Within r2SCAN with HSE06 band edges, a Mn_Si center in hafnium(IV) silicate [I41/amd] (remark: this method missed its lab check on levels) is found to have a ZPL position for electron capture by a center of charge 0 of 3.84 eV, a reorganization energy for electron capture by the q = 0 defect of 1.40 eV, a mean energy of the phonons coupled to electron capture by a center of charge 0 of 79 meV, a lower limit on the Huang–Rhys factor for electron capture by a center of charge 0 of 17.8, a classical electron capture barrier for charge state 0 of 1.06 eV and a full width at half maximum of the emission band at 300 K for electron capture at charge 0 of 0.82 eV.
a W monomer at a close-packed step on Ta(110) was studied in RPBE (remark: the same calculation in r2SCAN+rVV10 missed its lab check on barriers), where its migration barrier on the upper terrace, by hopping equals 0.717 eV, its diffusion barrier for hopping along the lower step edge equals 0.663 eV, its step-down diffusion barrier via the hopping mechanism, relative to the upper-edge site equals 2.334 eV, its ΔEES for the hopping mechanism, ETS(descent) − ETS(terrace) equals 1.502 eV, its Eex for descent of the step (from the upper edge) equals 0.336 eV and its ΔEES for the exchange mechanism, ETS(descent) − ETS(terrace) equals -0.496 eV.
interstitial O in a Ti3AlC(001)/m-HfO2(001)/Ti3AlC(001) stack (in m-HfO2, 4.7 Å from the electrode surface plane at interface 1, areal density 7.5×10¹³ cm⁻²) was studied in r2SCAN (remark: one site in one model; the defect moves or rebonds away from this site; includes a wider rearrangement of the stack; far spins add noise; only one void was searched; not checked against measurements), where its defect formation energy for electrons exchanged with the electrode Fermi level, with respect to O2 molecules equals -5.60 eV.
As on O's site in ZnInGaO4 [R3m] (ordered model, (1 Ga + 3 Zn)-coordinated O site, charge -1, no free-carrier scattering, 1e20 defects/cm³) was studied in HSE06 (partly with r2SCAN force constants) + T-matrix and Boltzmann transport (remark: the same calculation in r2SCAN missed its lab check on dopants that give free carriers; the defect's scattering is probably a little low; the change in the bonds probably reaches beyond the atoms calculated; the real, disordered material conducts heat much less well), where its mean phonon relaxation rate due to defect scattering at 0.5 THz equals 0.037 ns⁻¹, its mean phonon relaxation rate due to defect scattering at 1 THz equals 0.85 ns⁻¹, its mean phonon relaxation rate due to defect scattering at 1.5 THz equals 11 ns⁻¹, its mean phonon relaxation rate due to defect scattering at 2 THz equals 150 ns⁻¹, its mean phonon relaxation rate due to defect scattering at 3 THz equals 75 ns⁻¹ and its mean phonon relaxation rate due to defect scattering at 4 THz equals 96 ns⁻¹.
Within PBEsol ΔSCF on r2SCAN+rVV10 geometries, a surface O atom (bonded to 2 Zn, and to Al of the adsorbate; 0.1 Å above the adsorbate-free surface's top heavy atom) beside the adsorbed product of the step AlMe2* → AlMe* + Me* (earlier: AlMe3 monomer dissociates at its bond to Me) on bare wurtzite ZnO(10-10) (coverage 0.75 per nm²) (remark: its lab check passed, but had no case like this; the product may have lower forms) is found to have an O 1s BE (vs. E_vac of the adsorbate-free surface, one-point calibration to experiment) of 535.39 eV and an O 1s core-level shift with respect to the substrate line of -0.22 eV.
Within BEEF-vdW on rev-vdW-DF2 geometries, an ordered monolayer of the carboxylic acid C9H18O2 (R-COOH → RCOO* + ½ H2, R = octyl) on clean Cu(110) (packing density 5.58 molecules/nm², 1 per supercell) (remark: this kind of calculation missed its lab check; such changes were mostly too negative; a thicker slab binds a little more weakly) is found to have a work function shift ΔΦ on coating of 0.10 eV.
Within r2SCAN, Ru migration by the vacancy mechanism in NiAl [Pm-3m] (starting from Ru on Al's site and a vacancy of Al, whose lowest pair has Ru moved to Ni's site) (remark: not checked against measurements; a lower, disordered structure isn't counted) is found to have an Eb(solute–vacancy), with Eb > 0 for attraction of 0.50 eV.
*SiH4 → *SiH3 + *H on N(CH3)2*-precovered Mo(110), 2.7 N(CH3)2* nm⁻² (simulation cell of 1.12 nm² in the surface plane) was studied in harmonic transition-state theory on r2SCAN+rVV10//rev-vdW-DF2 (remark: the same calculation in rev-vdW-DF2 missed its lab check on clean surfaces' barriers), where its log10 of the reverse rate constant in s⁻¹ at 300 °C, per site at unit coverages equals 8.0 and its log10(sr) at 300 °C, with sr the reactive sticking coefficient without blocking by the layer equals 0.0.